formula & case & functional & remark & transition-state energy referenced to the reactants at infinite separation [eV] & activation energy from the adsorbed state [eV] \\
\hline
a-SiO$_2$ (4.1 OH/nm²) & reaction [C2H3O2]* + HfCl4 → Cl* + [C2H3O2]HfCl3 at a full inhibitor layer of acetic acid (bound by AcOH + OH* → C2H3O2* + H2O; 3.4 per nm²), 1.45 nm² cell & HSE06-D3(BJ)//r2SCAN+rVV10 & not checked against measurements; an unconfirmed saddle; one patch of a glass that a learned potential made; the slab has a lower form & -0.05 & 1.33 \\